Computed values

orthorhombic LiMgMnIn14As16 (Fmm2), (010)-oriented surface
functional: r2SCAN
adsorption energy of whole H2O in r2SCAN: -0.79 eV

cubic KAg3Ge4Si3S12 (P-43n)
functional: HSE06
calculated least direct gap: 3.32 eV
calculated band gap with spin-orbit coupling: 3.28 eV

Sc4Pt7Si2 (Pbam)
functional: r2SCAN
shear modulus: 75 GPa
Young's modulus: 197 GPa

monoclinic ordered Mg1.5Hg0.5SnSe4 (C2/m)
functional: r2SCAN+rVV10
bulk modulus: 48 GPa

rhombohedral Y6WO12 (R-3)
functional: r2SCAN+rVV10
magnetic moment: 0.00 μB per atom

orthorhombic Hf12Ti35Si (Amm2)
functional: r2SCAN
magnetic moment: 0.00 μB per atom

hexagonal Zr2N2Se (P6_3/mmc)
functional: HSE06
calculated band gap: 1.14 eV

LiNi2Al (Fm-3m), (111) surface
functional: r2SCAN
surface energy: 1.68 J/m²

orthorhombic La2Pd3Hg5 (Ibam), (011)-oriented surface
functional: r2SCAN
surface energy: 0.78 J/m²

GaSiHS (Pnma)
functional: HSE06
calculated band gap: 2.78 eV

Na4Al3Ge3HO12 (P-43n)
functional: r2SCAN
shear modulus: 26 GPa
Young's modulus: 66 GPa

trigonal Hf3Pd2CuInSn2 (P3m1)
functional: r2SCAN
density: 10.43 g/cm³
energy above competing phases: 18 meV/atom
cohesive energy: 5.04 eV/atom

cubic Mg7VO8 (Fm-3m), (100)-oriented surface
functional: r2SCAN
remark: may be polar
surface energy: 1.13 J/m²

orthorhombic SrPt3O6 (Cmmm)
functional: r2SCAN
formation energy: -1.17 eV per atom

orthorhombic AgInS2 (Pna2_1)
functional: r2SCAN+rVV10
bulk modulus: 61 GPa
experiment: AgInS2 (chalcopyrite, I-42d): bulk modulus 54.1 GPa

trigonal Ni4TiGeRe4Te2O28 (P312)
functional: r2SCAN+U+rVV10
density: 5.89 g/cm³
energy above competing phases: 26 meV/atom